When interstitial Zn in diamond-cubic Ge (Fd-3m) (at the measured lattice, charge +1, spin 1/2, about Td symmetry, nucleus: Ge with 4 Ge at 2.45 to 2.51 Å and 1 Zn at 2.87 Å, 2.87 Å from the atom with the most spin, mean of 6 alike) is calculated with DD-PBE0 on HSE06 geometries (remark: probably depends on the cell's size; the isotropic part lacks core polarization), the a$_{iso}$(⁷³Ge) is -11.7 MHz and the b(⁷³Ge) (hyperfine tensor with A∥ = a + 2b) is -0.22 MHz.